Simulation summary

| Formula | Symmetry | System | Theory | Quadrupole coupling eQVzz/h of ⁶⁹Ga [MHz] | Net spin on the atom (in its Voronoi cell) [electrons] |
|---|---|---|---|---|---|
| wurtzite gallium(III) nitride | P6₃mc, no. 186 | Cd_Ga-Mn_Ga pair, charge -1, spin 2, about Cs symmetry, nucleus: Ga with 4 N at 1.94 to 1.95 Å, 3.2 Å from the atom with the most spin, mean of 2 alike | DD-PBE0 on HSE06 geometries | -4.33 | 0.009 |
| β-gallia | - | Sn_Ga-V_Ga pair, charge 0, spin 1, on the Ga site with 4 O at a mean 1.84 Å and the Ga site with 4 O at a mean 1.84 Å, about C2h symmetry, nucleus: Ga with 6 O at 1.92 to 2.08 Å, 1.98 Å from the atom with the most spin, mean of 4 alike | PBEsol on HSE06 geometries | 11.2 | -0.006 |